First-principles data

Crystal, System, Functional, Remark, Result
(101)-oriented alpha-cristobalite SiO₂ with a silanol number of 4.9 OH/nm2 (all single silanols), "reaction Zr-O-H* + SiMe3(NMe2) → Zr-O-SiMe3* + HNMe2 (next cycle's ligand exchange; following O-H* + ZrCl4 → O-ZrCl3* + HCl and then O-ZrCl3* + H2O → O-ZrCl2(OH)* + HCl and then O-ZrCl2(OH)* + H2O → O-ZrCl(OH)2* + HCl and then O-ZrCl(OH)2* + H2O → O-Zr(OH)3* + HCl; the grafted Zr is bonded to one O and one OH of the surface), A_cell = 1.63 nm²", r2SCAN+rVV10, -, top of the slab's occupied states referenced to vacuum before the step -7.67 eV; energy of the slab's lowest unoccupied state relative to the vacuum level before reaction -1.26 eV; top of the slab's occupied states referenced to vacuum after the step once any gaseous product has left -7.03 eV; position of the reacted slab's lowest empty electronic state relative to E_vac after release of any product gas -1.31 eV
amorphous Si3N4 with 4.3 NH2 and 4.3 NH per nm², "etch step (*N)SiF3 + HCl(g) → *NH + SiClF3(g) (HCl breaking the last Si-N back bond; once the site has reacted with 2 HF), at the Si that starts bonded to F at 1.57, F at 1.58, F at 1.59 and N at 1.68 Å, whose 1.68 Å bond breaks, 1.16 nm² cell", r2SCAN+rVV10, "one patch of a glass that a learned potential made; one site of one small amorphous model; the reference surface relaxed to a lower form; the surface is metastable, as it has a lower form", highest occupied orbital energy of the initial slab on the absolute vacuum scale -5.09 eV; slab LUMO energy vs. vacuum before the reaction step -0.93 eV